Simulation summary

According to PBEsol+DMFT, Mn$_3$WTi$_2$ (space group P4/mmm) has a maximum long-time d-shell magnetic moment in the paramagnetic phase of 0.482 μ_B, a max. d-shell μ$_{inst}$ of 1.966 μ_B and a quasi-particle mass in units of the bare band mass of 1.404.